According to DFT-r2SCAN, In4AlSb3P2 (space group Cm) (-0.5% biaxial strain in the (001) plane) has a lattice constant a of 22.60 Å, a lattice constant b of 4.379 Å, a lattice constant c of 6.236 Å, a density of 5.100 g/cm³, a mean distance to the nearest neighbour of 2.577 Å and a shortest distance from Al to its first shell of neighbours of 2.364 Å. According to DFT-r2SCAN, CdHg3S2Te2 (space group Amm2) has a lattice constant a of 4.430 Å, a lattice constant b of 8.852 Å, a lattice constant c of 12.43 Å, a density of 7.044 g/cm³ and a mean distance to the nearest neighbour of 2.651 Å. At the DFT-r2SCAN level, Ta2MoN3 (space group R32, No. 155) (+1% uniaxial strain along [0001]) shows a lattice constant a of 5.046 Å, a lattice constant c of 8.652 Å, a density of 13.05 g/cm³, a mean distance to the nearest neighbour of 2.207 Å, a shortest distance from N to its first shell of neighbours of 2.204 Å and a longest distance from N to its first shell of neighbours of 2.224 Å. At the DFT-PBEsol level, SrCuGe (space group P63/mmc) shows a lattice constant a of 4.139 Å, a lattice constant c of 9.205 Å, a density of 5.443 g/cm³ and a mean distance to the nearest neighbour of 2.699 Å.